Formula & Space group & Case & Method & Result \\
\hline
intermetallic NbW2Mo5 & I4/mmm, no. 139 & neutral missing Mo atom (next to 2 Mo, 2 Nb and 4 W), supercell of 32 atoms & r2SCAN+SOC & density of states within about 0.4 eV of the Fermi level 0.523 states/eV per atom \\
intermetallic Y2TaPd9 & P4/mmm, no. 123 & neutral B in an interstitial position, supercell of 24 atoms & WC & density of states within about 0.4 eV of the Fermi level 0.558 states/eV per atom \\
intermetallic YNiIn2 & Cmcm, no. 63 & (0 0 1) face, 7.3 Å thick film & HSE & density of states within about 0.2 eV of the Fermi level 0.632 states/eV per atom \\
lead sesquioxide & P21/c, no. 14 & (0 0 1) face, 14.4 Å thick film & HSE & electron affinity 4.15 eV \\